First-principles data

Q: What does SevenNet-0 (machine-learned potential) give for WMoN2 (Pmm2) (remark: without LO-TO splitting)?
A: The highest zone-center phonon frequency is 508 cm⁻¹.

Task: estimate the SevenNet-0 (machine-learned potential) result for Y2InGaO6 (P-6m2) (remark: without LO-TO splitting).
Answer: highest zone-center phonon frequency 666 cm⁻¹